According to HSE06 ΔSCF on r²SCAN+rVV10 geometries, an N atom (in C11H24HfN3; bonded to H, 2 C and Hf; donating an H bond to O) of reacted HfCp(NMe2)3 (turned into C11H24HfN3 (with H from the slab, on O)) on non-crystalline SiO2 carrying 4.1 OH per nm² of surface (coverage 0.69 × 10¹⁴ cm⁻²) (remark: its lab check passed, but had no case like this; one small patch, and a learned potential made the glass; the surface is metastable, as it has a lower form; other products may be lower) has a N 1s core-level binding energy (CLBE, from the surface's pre-adsorption vacuum level, aligned to one measured peak) of 405.11 eV. At the HSE06 ΔSCF on r²SCAN+rVV10 geometries level, a surface N atom (bonded to H and Si, and to Hf of the adsorbate; donating an H bond to N; 0.1 Å above the adsorbate-free surface's top heavy atom) beside the adsorbed product of the step N-H* + HfCp(NMe2)3 → N-Hf(C5H5)(NMe2)2* + HNMe2 on β-Si3N4(0001) surface with 6.0 NH2 and 6.0 NH groups per nm² (coverage 0.67 × 10¹⁴ cm⁻²) (remark: its lab check passed, but had no case like this; the product may have lower forms) shows a N 1s core-level binding energy (CLBE, from the surface's pre-adsorption vacuum level, aligned to one measured peak) of 400.61 eV and a N 1s BE shift from the substrate signal of 0.17 eV. At the PBEsol ΔSCF on r²SCAN+rVV10 geometries level, an N atom (in C8H25N4Zr; bonded to H, 2 C and Zr; donating an H bond to O) of reacted Zr(NMe2)4 (turned into C8H25N4Zr (with H from the slab, on O)) on silicon (100) surface (2×1) whose dimers each carry one hydrogen atom and one OH group, with all the groups on the same side of the row (coverage 0.85 × 10¹⁴ cm⁻²) (remark: its lab check passed, but had no case like this; other products may be lower) shows a N 1s core-level binding energy (CLBE, from the surface's pre-adsorption vacuum level, aligned to one measured peak) of 404.31 eV. At the PBEsol ΔSCF on r²SCAN+rVV10 geometries level, an N atom (in C6H16N, which has no bond to the surface; bonded to H and 3 C) of reacted NEt3 (turned into C6H16N (with H from the slab, with no bond to the surface)) on Ru(0001) fully covered with fcc-site H (coverage 0.99 × 10¹⁴ cm⁻²) (remark: its lab check passed, but had no case like this; other products may be lower; the hole is probably overscreened in this small cell; a charge-transfer final state, so the main line may lie higher) shows a N 1s core-electron binding energy (CEBE) from E_F on a scale anchored to one measured line of 402.72 eV. According to PBEsol ΔSCF on r²SCAN+rVV10 geometries, an N atom (in C6H16NSi; bonded to 2 C and Si) of reacted SiH3(NiPr2) (split into C6H16NSi (on Mo) and H (on Mo)) on bare Mo(110) (coverage 0.89 per nm²) (remark: its lab check passed, but had no case like this; other products may be lower) has a N 1s core-electron binding energy (CEBE) from E_F on a scale anchored to one measured line of 398.12 eV. According to PBEsol ΔSCF on r²SCAN+rVV10 geometries, a surface N atom (bonded to 2 H and Al, and to Mo of the adsorbate; accepting an H bond from N, donating 2 H bonds to N; 0.2 Å above the adsorbate-free surface's top heavy atom) beside intact adsorbed MoO2Cl2 on AlN(0001), with NH2 on three in four of the top Al atoms and NH3 on the rest (coverage 1.00 per nm²) (remark: its lab check passed, but had no case like this; the slab has an unscreened polarization field; the slab's own field lowers the top's lines by roughly 0.55 eV against the substrate's) has a N 1s core-level binding energy (CLBE, from the surface's pre-adsorption vacuum level, aligned to one measured peak) of 401.85 eV and a N 1s BE shift from the substrate signal of 1.00 eV. According to r²SCAN ΔSCF on r²SCAN+rVV10 geometries, an N atom (bonded to H, C and N, and to Ti of the surface) of intact adsorbed benzotriazole on bare C54-TiSi2(001) (coverage 0.64 per nm²) (remark: its lab check passed, but had no case like this; the thin slab distorts; the surface is metastable, as it has a lower form) has a N 1s core-electron binding energy (CEBE) from E_F on a scale anchored to one measured line of 400.71 eV.